{"formula": "amorphous InGaZnO₄ generated with a cooling rate of 270 K/ps", "case": "O atom (bonded to 2 In and 1 Ga; 3.28 Å from the defect) at an O vacancy holding one H (charge -1; as H on metal; the missing O was bonded to 1 In, 1 Ga and 1 Zn; nearest metals Zn at 1.6 Å, In at 2.0 Å, Ga at 2.5 Å, Zn at 3.1 Å and Zn at 3.5 Å)", "xc": "r²SCAN", "remark": "such values missed their lab check; a learned potential made the glass; it may ionize in a larger cell; metals trap two of the electrons, and in HSE06 such forms are almost never as stable as charge +1; includes a lasting rearrangement of the glass", "¹⁷O NMR quadrupolar coupling parameter C_Q [MHz]": 4.26, "quadrupole asymmetry parameter η": 0.25}
{"formula": "a-In–Ga–Zn–O with cation ratio In:Ga:Zn = 3:1:1", "case": "O atom (bonded to 3 In and 1 Ga at 2.00 to 2.34 Å), quenched, defect-free, sample ID 4", "xc": "HSE06 on r²SCAN geometries", "remark": "such values missed their lab check; a learned potential made the glass; the sign means little, as η is near 1", "¹⁷O NMR quadrupolar coupling parameter C_Q [MHz]": -1.07}
{"formula": "amorphous In₂O₃", "case": "O atom (bonded to 3 In at 2.01 to 2.09 Å), quenched, defect-free, sample ID 3", "xc": "LAK on r²SCAN geometries", "remark": "such values missed their lab check; a learned potential made the glass", "¹⁷O NMR quadrupolar coupling parameter C_Q [MHz]": 4.46}
{"formula": "a-In–Ga–Zn–O with cation ratio In:Ga:Zn = 1:4:1", "case": "O atom (bonded to 1 Ga and 2 Zn at 1.83 to 1.94 Å), quenched, defect-free, sample ID 1", "xc": "HSE06 on r²SCAN geometries", "remark": "such values missed their lab check; a learned potential made the glass", "¹⁷O NMR quadrupolar coupling parameter C_Q [MHz]": 5.71}
{"formula": "a-In–Ga–Zn–O with cation ratio In:Ga:Zn = 3:1:2", "case": "O atom (bonded to 4 In; 3.30 Å from the defect) at interstitial H (charge +1; as a hydroxyl; nearest metals Zn at 2.3 Å, Zn at 2.5 Å, Zn at 2.5 Å, In at 2.6 Å and In at 2.7 Å)", "xc": "HSE06 on r²SCAN geometries", "remark": "such values missed their lab check; a learned potential made the glass; the sign means little, as η is near 1", "¹⁷O NMR quadrupolar coupling parameter C_Q [MHz]": 0.83}
{"formula": "amorphous oxide of In and Ga in the atomic ratio 3:1", "case": "O atom (bonded to 2 In and 1 Ga; 2.76 Å from the defect) at an O vacancy holding one H (charge +1; as H on metal; the missing O was bonded to 1 In and 2 Ga; nearest metals Ga at 1.7 Å, In at 2.2 Å, Ga at 2.4 Å, Ga at 2.7 Å and Ga at 3.5 Å)", "xc": "HSE06 on r²SCAN geometries", "remark": "such values missed their lab check; a learned potential made the glass", "¹⁷O NMR quadrupolar coupling parameter C_Q [MHz]": 4.95}
{"formula": "a-In–Ga–Zn–O with cation ratio In:Ga:Zn = 10:1:1", "case": "O atom (bonded to 2 In and 1 Ga; 2.83 Å from the defect) at an O vacancy holding one H (charge +1; as H on metal; the missing O was bonded to 2 In and 1 Ga; nearest metals Ga at 2.0 Å, In at 2.4 Å, In at 2.7 Å, In at 3.1 Å and In at 3.3 Å)", "xc": "r²SCAN", "remark": "such values missed their lab check; a learned potential made the glass", "¹⁷O NMR quadrupolar coupling parameter C_Q [MHz]": 4.22, "quadrupole asymmetry parameter η": 0.51}
{"formula": "a-In–Ga–Zn–O with cation ratio In:Ga:Zn = 1:2:1", "case": "O atom (bonded to 2 In and 2 Ga; 3.22 Å from the defect) at an O vacancy (charge 0; the missing O was bonded to 3 In; nearest metals In at 1.8 Å, In at 2.0 Å, In at 2.6 Å, Ga at 3.4 Å and Ga at 4.0 Å)", "xc": "r²SCAN", "remark": "such values missed their lab check; a learned potential made the glass; includes a lasting rearrangement of the glass", "¹⁷O NMR quadrupolar coupling parameter C_Q [MHz]": -3.03, "quadrupole asymmetry parameter η": 0.63}
{"formula": "amorphous In-Zn oxide (In:Zn = 1:1)", "case": "O atom (bonded to 1 In and 3 Zn; 3.23 Å from the defect) at an O vacancy (charge +2; the missing O was bonded to 1 In and 3 Zn; nearest metals Zn at 2.3 Å, Zn at 2.3 Å, Zn at 2.5 Å, In at 2.5 Å and Zn at 3.0 Å)", "xc": "LAK on r²SCAN geometries", "remark": "such values missed their lab check; a learned potential made the glass", "¹⁷O NMR quadrupolar coupling parameter C_Q [MHz]": -2.47}
{"formula": "a-In–Ga–Zn–O with cation ratio In:Ga:Zn = 2:1:1", "case": "O atom (bonded to 3 Ga; 2.00 Å from the defect) at interstitial H (charge +1; as a hydroxyl; nearest metals In at 2.6 Å, Ga at 2.6 Å, In at 2.7 Å, Ga at 2.8 Å and In at 2.8 Å)", "xc": "LAK on r²SCAN geometries", "remark": "such values missed their lab check; a learned potential made the glass; the sign means little, as η is near 1", "¹⁷O NMR quadrupolar coupling parameter C_Q [MHz]": 3.82}
{"formula": "amorphous oxide of Ga and Zn in the atomic ratio 5:1", "case": "O atom (bonded to 3 Ga; 2.98 Å from the defect) at an O vacancy holding one H (charge -1; as H on metal; the missing O was bonded to 3 Ga; nearest metals Ga at 1.6 Å, Ga at 1.8 Å, Ga at 2.1 Å, Ga at 3.4 Å and Ga at 3.4 Å)", "xc": "HSE06 on r²SCAN geometries", "remark": "such values missed their lab check; a learned potential made the glass; metals trap two of the electrons, and in HSE06 such forms are almost never as stable as charge +1", "¹⁷O NMR quadrupolar coupling parameter C_Q [MHz]": 6.16}
{"formula": "amorphous Ga2O3", "case": "O atom (of a hydroxyl; neighbours Ga at 1.92 Å (which has 5 O), Ga at 1.99 Å (6 O); H at 0.972 Å; 0.97 Å from the defect) at interstitial H (charge -1; as a hydroxyl; nearest metals Ga at 2.3 Å, Ga at 2.5 Å, Ga at 2.6 Å, Ga at 2.9 Å and Ga at 3.2 Å)", "xc": "r²SCAN", "remark": "such values missed their lab check; a learned potential made the glass; metals trap two of the electrons, and in HSE06 such forms are almost never as stable as charge +1; includes a lasting rearrangement of the glass", "¹⁷O NMR quadrupolar coupling parameter C_Q [MHz]": -6.84, "quadrupole asymmetry parameter η": 0.51}
{"formula": "a-In–Ga–Zn–O with cation ratio In:Ga:Zn = 1:1:4", "case": "O atom (bonded to 4 Zn; 2.53 Å from the defect) at an O vacancy holding one H (charge -1; as H on metal; the missing O was bonded to 4 Zn; nearest metals Zn at 1.5 Å, Zn at 1.7 Å, In at 2.1 Å, Zn at 2.7 Å and Zn at 3.3 Å)", "xc": "r²SCAN", "remark": "such values missed their lab check; a learned potential made the glass; it may ionize in a larger cell; metals trap two of the electrons, and in HSE06 such forms are almost never as stable as charge +1", "¹⁷O NMR quadrupolar coupling parameter C_Q [MHz]": -1.24, "quadrupole asymmetry parameter η": 0.54}
{"formula": "a-In–Ga–Zn–O with cation ratio In:Ga:Zn = 2:1:3", "case": "O atom (bonded to 2 In and 1 Zn at 1.97 to 2.10 Å), quenched, defect-free, sample ID 2", "xc": "LAK on r²SCAN geometries", "remark": "such values missed their lab check; a learned potential made the glass", "¹⁷O NMR quadrupolar coupling parameter C_Q [MHz]": -4.26}
{"formula": "amorphous In-Ga oxide (In:Ga = 1:1)", "case": "O atom (bonded to 3 In and 1 Ga; to 4 In and 1 Ga without the defect; 3.08 Å from the defect) at an O vacancy (charge 0; the missing O was bonded to 4 In; nearest metals In at 1.7 Å, In at 2.1 Å, In at 2.5 Å, In at 2.6 Å and Ga at 3.8 Å)", "xc": "LAK on r²SCAN geometries", "remark": "such values missed their lab check; a learned potential made the glass; includes a lasting rearrangement of the glass; the sign means little, as η is near 1", "¹⁷O NMR quadrupolar coupling parameter C_Q [MHz]": -1.39}